{"formula": "GaN (gallium nitride)", "case": "Ga-site Si neighboring a native N interstitial, charge +1, Cs symmetry, local vibrational mode: the 5th highest of 11, mostly of atoms other than the defect's N and Si", "xc": "r²SCAN", "remark": "may lie within the host's longitudinal optical band", "isotopic shift in harmonic frequency on replacing the defect's ¹⁴N with ¹⁵N [cm⁻¹]": -0.7, "Δω_harm (²⁸Si→³⁰Si at defect Si) [cm⁻¹]": -1.9}